First-principles data

Q: What does r2SCAN+rVV10 give for the (10-14) surface plane of NaNdS$_{2}$ (space group R-3m, #166) (remark: 4f levels left out)?
A: The ionization energy is 5.24 eV.

Task: estimate the G0W0@r2SCAN, with the vacuum from r2SCAN result for the (100) surface plane of InAlN$_{2}$ (space group Pna2$_{1}$, #33).
Answer: electron affinity by G0W0 3.75 eV and ionisation energy by G0W0 at the most stable face 6.82 eV

Q: What does DFT (r2SCAN) give for the (100) surface of AuGe2Si21O48 (space group C2) (remark: may be polar)?
A: The surface energy is 1.64 J/m².

Task: estimate the hybrid DFT (HSE06) result for Te3SeO8 (space group P-1).
Answer: calculated band gap 3.98 eV

Task: estimate the DFT (r2SCAN) result for MgZr$_{4}$N$_{5}$ (space group C2/m, #12).
Answer: volume 11.8 Å³ per atom

Task: estimate the DFT (r2SCAN) result for PtSi15C16 (space group I-42m) (no spin).
Answer: formation energy -0.14 eV per atom

Q: What does DFT (r2SCAN) give for the (001) surface plane of Y$_{4}$Ga$_{2}$O (space group I4/mmm, #139)?
A: The work function is 2.95 eV.

Q: What does HSE06 with spin-orbit coupling where it matters, at 300 K give for Cu$_{2}$ZnSnTeSe$_{3}$ (space group P1, #1) (carriers: holes)?
A: The density-of-states mass of the holes in HSE06 is 0.49 mₑ.

Q: What does derived from a search for surface states (r2SCAN) give for Ag$_{3}$PS$_{4}$ (space group Pmn2$_{1}$, #31) (remark: may differ on a face or cut of like energy)?
A: The share of the crystal's semilocal gap that the face keeps is 99 %.

Q: What does DFT (r2SCAN) give for Ru$_{7}$B$_{3}$ (space group P6$_{3}$mc, #186)?
A: The surface energy of the lowest termination of the easiest face at the B-rich limit is 2.66 J/m² and the work function of the lowest termination of the easiest face at the B-rich limit is 4.74 eV.

Q: What does DFT (r2SCAN) give for Cu3Au-type TaIr$_{3}$?
A: The formation energy is -0.75 eV per atom.

Task: estimate the DFT-PBEsol result for Y as a dilute alloying solute in ZrTi$_{4}$N (space group C2/c, #15).
Answer: heat of solution of Y on Zr's site 0.70 eV, heat of solution of Y on Zr's site at saturation 0.70 eV and change of volume by one atom of Y on Zr's site 4.4 Å³

Task: estimate the r2SCAN+rVV10 result for LiCuSe$_{2}$ (space group Pnnm, #58).
Answer: magnetic moment 0.00 μB per atom

Task: estimate the DFT (r2SCAN) result for the (111) surface plane of HfSi$_{2}$O$_{6}$ (space group C2/c, #15).
Answer: ionization energy 6.87 eV

Q: What does DFT (r2SCAN) give for Ba2Cd(BO3)2 (space group C2/m)?
A: The volume is 13.7 Å³ per atom.

Measurements on TiS (P63/mmc) find a density of 4.46 g/cm³.
Q: What does DFT (r2SCAN) give for NaCl-type TiS?
A: The density is 4.12 g/cm³, the cohesive energy is 5.23 eV/atom and the states at Fermi level is 0.892 per eV per atom.